Q: What does CCSD(T) with measured sublimation enthalpies give for the reaction Ir(CH2CHCH2)(CO)3(g) + 19/2 O3(g) → Ir(s) + 6 CO2(g) + 2 H2(g) + 19/2 O2(g) + 1/2 H2O(g)?
A: The ΔH<sub>r</sub> at 298 K is -36.29 eV.

Q: What does ωB97M-V with measured sublimation enthalpies give for the reaction WBr5(g) + 5/2 CH3CH(CH3)OH(g) → W(s) + 5/2 CH3C(CH3)O(g) + 5 HBr(g) (remark: this method missed its lab check)?
A: The ΔH<sub>r</sub> at 298 K is 1.33 eV.

Task: estimate the ωB97M(2) with measured sublimation enthalpies result for the reaction Cu(acac)2(g) + N2H4(g) → Cu(s) + 4/3 Hacac(g) + 2/3 CH3CCH(g) + 2/3 CH2CO(g) + NHNH(g) + 2/3 H2O(g) (Hacac: acetylacetone (enol), acac: acetylacetonate) (remark: the same calculation in ωB97M-V missed its lab check).
Answer: ΔH<sub>r</sub> at 298 K 2.17 eV

Task: estimate the CCSD(T) with measured sublimation enthalpies result for the reaction Rh(hfac)(CO)2(g) + 3/4 Al(CH3)3(g) → Rh(s) + 3/4 Al(hfac)(CH3)2(g) + 1/2 CF3CHO(g) + 1/2 C2H4(g) + 2 CO(g) (hfac: hexafluoroacetylacetonate).
Answer: ΔH<sub>r</sub> at 298 K -0.51 eV

Task: estimate the ωB97M(2) with measured sublimation enthalpies and rev-vdW-DF2's formation energy of the solid result for MoSi<sub>2</sub>(s) formation via MoI<sub>4</sub>(g) + 4/3 Si<sub>3</sub>H<sub>8</sub>(g) → MoSi<sub>2</sub>(s) + 2 SiI<sub>2</sub>(g) + 16/3 H<sub>2</sub>(g) (remark: the same calculation in ωB97M-V missed its lab check).
Answer: ΔH<sub>r</sub> at 298 K -1.57 eV

Task: estimate the CCSD(T) with measured sublimation enthalpies result for the reaction MoCp2Cl2(g) + 2/3 BH3(g) → Mo(s) + 2 CpH(g) + 2/3 BCl3(g).
Answer: ΔH<sub>r</sub> at 298 K -0.72 eV

Task: estimate the CCSD(T) with measured sublimation enthalpies result for the reaction Ru(acac)2(CO)2(g) + 2 BH3(g) → Ru(s) + 2 BH2OC(CH3)(CHC(CH3)(O))(g) + 1/3 CHCCHCO(g) + 2/3 HCHO(g) + 1/2 O2(g) (acac: acetylacetonate).
Answer: ΔH<sub>r</sub> at 298 K -0.03 eV

Q: What does ωB97M(2) with measured sublimation enthalpies give for the reaction CoCp(CO)2(g) + 5 HCOOH(g) → Co(s) + 12 CO(g) + 15/2 H2(g) (remark: the same calculation in ωB97M-V missed its lab check)?
A: The ΔH<sub>r</sub> at 298 K is 9.85 eV.

Q: What does ωB97M-V with measured sublimation enthalpies and rev-vdW-DF2's formation energy of the solid give for the reaction Sc(MeCp)3(g) + Si2Cl6(g) → ScSi(s) + 1/2 MeCpH(g) + 5/2 cyclo[C(CH2)CHCHCHCH](g) + SiCl4(g) + 2 HCl(g) (MeCpH: 1-methylcyclopentadiene) (remark: this method missed its lab check)?
A: The ΔH<sub>r</sub> at 298 K is 6.16 eV.

Q: What does ωB97M(2) with measured sublimation enthalpies give for the reaction Ni(iPr-dad)2(g) + 25 O3(g) → Ni(s) + 12 CO2(g) + 4 HCN(g) + 13 H2(g) + 25 O2(g) + H2O(g) (iPr-dad: 1,4-diisopropyl-1,4-diazabutadiene) (remark: the same calculation in ωB97M-V missed its lab check)?
A: The ΔH<sub>r</sub> at 298 K is -91.06 eV.

Q: What does ωB97M-V with measured sublimation enthalpies give for the reaction PtF6(g) + 6 CH3CH2I(g) + 3 H2(g) → Pt(s) + 6 C2H4(g) + 6 HF(g) + 6 HI(g) (remark: this method missed its lab check)?
A: The ΔH<sub>r</sub> at 298 K is -5.71 eV.

Task: estimate the CCSD(T) with measured sublimation enthalpies and rev-vdW-DF2's formation energy of the solid result for the reaction TiI4(g) + 3 Si2H6(g) → TiSi2(s) + SiI4(g) + 3 H2(g) + 3 SiH4(g).
Answer: ΔH<sub>r</sub> at 298 K -1.26 eV